Formula  Case  Theory  Remark  Segregation energy from its most stable site in bulk Ru (negative if bound) [eV]
interstitial-site F at the 70° asymmetric boundary joining (10 -6 -4 1) and (8 -6 -2 -9) grain surfaces in Ru (hcp)  site ranked 3 of 79 by stability with a machine-learned interatomic potential (1 = most stable), 0.99 solute atoms/nm²  r²SCAN  not checked against measurements  -2.83